Compound & Space group & System & Theory & Remark & Result \\
\hline
Sn3Ge7Si6 & Cm & Al substituting for Ge (site 2 of 7), 1 in 14 & PBEsol & - & density of states N(E) averaged over approximately EF ± 0.4 eV 0.114 states/eV per atom \\
Ta4Cu3 & P6/mmm & - & HSE06 & - & density of states N(E) averaged over approximately EF ± 0.4 eV 0.597 states/eV per atom; isotropic shear modulus μ (Hill approximation) 87.73 GPa; modulus of elasticity (Hill average) 228.3 GPa; C11 324.9 GPa; C12 142.3 GPa; C13 102.8 GPa \\
SnVS4 & Imma, #74 & neutral vacancy on the vanadium sublattice (v_V), supercell of 36 atoms & r2SCAN & doubtful: the average over energy may be far from the value at the Fermi level itself, and can even change the other way & density of states N(E) averaged over approximately EF ± 0.4 eV 0.355 states/eV per atom; spin polarisation in the vicinity of the Fermi level 21.92 % \\
W3Ti2Hf3C4 & P3m1, #156 & neutral Ti antisite on the W site (Ti_W) (site 1 of 3), supercell of 48 atoms & PBEsol & - & density of states N(E) averaged over approximately EF ± 0.4 eV 0.724 states/eV per atom \\
ZnAgHfMg & F-43m, #216 & - & optB86b-vdW & doubtful & density of states N(E) averaged over approximately EF ± 0.4 eV 0.386 states/eV per atom \\
Al2FeSc & P4/mmm, #123 & neutral vacancy on the Fe sublattice (V_Fe), supercell of 32 atoms & PBEsol & - & density of states N(E) averaged over approximately EF ± 0.4 eV 0.974 states/eV per atom; spin polarisation in the vicinity of the Fermi level 2.99 %; total magnetization of the cell 2.975 Bohr magnetons; largest single-site spin moment (m_max) 0.300 Bohr magnetons \\
Pt12MnTi3 & P4/mmm, #123 & neutral vacancy on the Ti sublattice (V_Ti) (site 1 of 2), supercell of 32 atoms & r2SCAN & - & density of states N(E) averaged over approximately EF ± 0.4 eV 0.597 states/eV per atom; spin polarisation in the vicinity of the Fermi level 6.57 %; total magnetization of the cell 9.745 Bohr magnetons; largest single-site spin moment (m_max) 4.276 Bohr magnetons \\
Sn2S3Te & Pm, #6 & Sn-site Bi (Bi_Sn) (site 2 of 4), 1/8 substitution & r²SCAN+D3(BJ) & - & density of states N(E) averaged over approximately EF ± 0.4 eV 0.192 states/eV per atom \\
CaMg6Cu6 & P6/mmm & neutral Mg vacancy (14-fold site), 39-atom cell & LDA & - & density of states N(E) averaged over approximately EF ± 0.4 eV 0.406 states/eV per atom \\
YAuSi & P63/mmc & Ga substituting for Si, 1 in 8 & PBEsol & - & density of states N(E) averaged over approximately EF ± 0.4 eV 0.477 states/eV per atom \\
Y5CN4 & R-3m, #166 & neutral vacancy on the Y sublattice (V_Y) (site 1 of 3), supercell of 30 atoms & HSE06 & - & density of states N(E) averaged over approximately EF ± 0.4 eV 0.476 states/eV per atom \\
Al2Ti3 & R-3m, #166 & Ti-site Hf (Hf_Ti) (next to 7 Al and 7 Ti), 1/21 substitution & PBEsol & - & density of states N(E) averaged over approximately EF ± 0.4 eV 0.945 states/eV per atom; spin polarisation in the vicinity of the Fermi level -0.65 %; total magnetization of the cell 4.907 Bohr magnetons; largest single-site spin moment (m_max) 0.393 Bohr magnetons \\